Calculated properties

Formula, Symmetry, Functional, Remark, Energy of formation [eV/atom], experimental value
GaPt2Sc, "P63/mmc, no. 194", PBEsol, -, -1.03, -
Zr2NiSi, P21/m, N12, -, -0.86, -
SnCu3, "P63/mmc, no. 194", MS1, -, -0.04, SnCu3 (ε): formation enthalpy = -31 kJ/mol (298 K)
CoFeRe, "P3m1, no. 156", PET-OMat-S (machine-learned potential), -, 0.18, -
GaAgPdBa, "R3m, no. 160", HSE06, -, -0.53, -
Mo2YLaN6, "Pm, no. 6", PBEsol, -, -0.96, -
InAl2RhMg2, "C2/m, no. 12", PET-MAD-S 1.6 (machine-learned potential), -, -0.36, -
AuTiSi2, "P4/mmm, no. 123", vdW-DF3-opt1, -, -0.25, -
Al5Ni4Pt, "P4/mmm, no. 123", PBEsol, -, -0.72, -
SiC2P4, Pn-3m, r2SCAN, -, 1.54, -
Sn2Hf2Te5S3, "P1, no. 1", r2SCAN+D3(BJ), -, -0.76, -
GaAl3P2N2, "I4/mmm, no. 139", r2SCAN, -, -0.13, -
Ti2Ru4AgAl3, P4mm, HSE06, doubtful: it includes the strain energy of another functional's geometry, -0.81, -
AuTi2H2, "I4/mmm, no. 139", PBEsol, -, -0.51, -
HfSr2O4, "Pbam, no. 55", LDA, doubtful: it includes the strain energy of another functional's geometry, -3.66, -
Ag2In2Se3S, C2, HSE06, -, -0.55, -